When Ge3 Mn1 Ni4 Y2 (space group P-4m2, tetragonal) is calculated with r2SCAN, the nearest neighbours (Ni–Ge) is 2.32 Å, the nearest neighbours (Mn–Ni) is 2.39 Å and the nearest neighbours (Y–Ge) is 3.05 Å.

We ran r²SCAN+U on Cr(SO4)F (space group P-1) and found that its distance to the next valence band of its spin is 0.05 eV.

We ran r2SCAN on Cu1 Pt4 Zn5 (space group P4/mmm, tetragonal) (remark: metallic, and in good metals electrons carry most of the heat) and found that its bulk over shear modulus is 2.95, its longitudinal sound speed is 4.31 km/s, its transverse sound speed is 2.08 km/s, its mean sound speed is 2.34 km/s, its Debye temperature is 290 K and its minimum lattice thermal conductivity is 0.82 W/(m K).

When Au6 Ca1 Zn6 (space group Immm, orthorhombic) is calculated with r2SCAN, the interband ε2 (0.5 eV) is 121, the interband ε2 (0.75 eV) is 92, the interband ε2 (1 eV) is 62, the interband ε2 (1.25 eV) is 40, the interband ε2 (1.5 eV) is 26 and the interband ε2 (2 eV) is 16.

When Ba3MnTi2O8 (space group P-3m1) is calculated with r²SCAN+U, the bulk modulus is 87 GPa.

When Ag2 S4 Si1 Te1 (space group P1, triclinic) is calculated with r²SCAN+rVV10, the volume is 21.8 Å³/atom.

We ran r2SCAN on Ru1 Ta1 Ti4 (space group C2/m, monoclinic) and found that its field gradient Vzz (Ta) is 7.55 ×10²¹ V/m², its field gradient's asymmetry (Ta) is 0.58, its quadrupole coupling size (Ta) is 579 MHz, its highest NQR line (Ta) is 120 MHz, its field gradient Vzz (Ru) is 5.58 ×10²¹ V/m² and its field gradient's asymmetry (Ru) is 0.27.

We ran r2SCAN on Gd3NbO7 (space group Pnma) and found that its bulk over shear modulus is 1.80, its longitudinal sound speed is 5.60 km/s, its transverse sound speed is 3.16 km/s, its mean sound speed is 3.52 km/s, its Debye temperature is 438 K and its minimum lattice thermal conductivity is 1.2 W/(m K).